Formula  Symmetry  Case  Method  Result
TiMo2Ni9  R3m  -0.5% uniaxial strain along [0001]  EAM (force field)  ΔE vs. the undeformed cell 0.238 meV per atom; uniaxial stress σ (positive in tension) -1.266 GPa
O4 Si1 Ti1  No. 65  uniaxial strain ∥ [100]: +1.6%  MACE-MPA-0 (machine-learned potential)  ΔE vs. the undeformed cell 2.962 meV per atom; uniaxial stress σ (positive in tension) 6.338 GPa
Ta3AlC2 MAX phase  -  under uniaxial strain of +3% in the [0001] direction, other dimensions fixed  MACE-MPA-0 (machine-learned potential)  ΔE vs. the undeformed cell 13.00 meV per atom; uniaxial stress σ (positive in tension) 10.19 GPa
N2 Si1 Zn1  No. 156  under +1.5% shear between [11-20] and [1-100]  DFT (PBE)  ΔE vs. the undeformed cell 0.704 meV per atom; tangential stress 1.401 GPa
KLiHI  P4mm  +1.5% biaxial strain in the (100) plane  DFT (PBE)  ΔE vs. the undeformed cell 1.238 meV per atom; mean in-plane stress σ∥ (positive = tensile) 0.524 GPa
ordered Hf0.5Ti0.5O2  No. 18  under +4.5% shear between [100] and [010]  DFT (PBEsol)  ΔE vs. the undeformed cell 8.035 meV per atom; tangential stress 5.134 GPa
C1 In2 Te1  No. 160  uniaxial strain ∥ [0001]: +0.75%  SevenNet-l3i5 (machine-learned potential)  ΔE vs. the undeformed cell 0.286 meV per atom; uniaxial stress σ (positive in tension) 0.479 GPa
ordered Sn0.2Si0.8C  No. 160  uniaxial strain ∥ [11-20]: -1.5%  PET-OMat-S (machine-learned potential)  ΔE vs. the undeformed cell 3.074 meV per atom; uniaxial stress σ (positive in tension) -5.733 GPa
Ni-Au-Hg compound Ni6AuHg  No. 187  +2.25% biaxial strain in (11-20), no Poisson relaxation  PET-OMat-S (machine-learned potential)  ΔE vs. the undeformed cell 14.24 meV per atom; mean in-plane stress σ∥ (positive = tensile) 7.443 GPa
ordered AlP0.5As0.25Sb0.25  No. 25  under uniaxial strain of +3% in the [001] direction, other dimensions fixed  SevenNet-0 (machine-learned potential)  ΔE vs. the undeformed cell 7.180 meV per atom; uniaxial stress σ (positive in tension) 3.241 GPa
Zn3S2Se  Imm2  -3% biaxial strain in the (010) plane, other dimensions held  DFT (PBEsol)  ΔE vs. the undeformed cell 21.97 meV per atom; mean in-plane stress σ∥ (positive = tensile) -5.903 GPa
CuAu-I-type GaSb0.5As0.5  -  (001) biaxial strain, ε = +0.5%  PET-OMat-S (machine-learned potential)  ΔE vs. the undeformed cell 0.362 meV per atom; mean in-plane stress σ∥ (positive = tensile) 0.428 GPa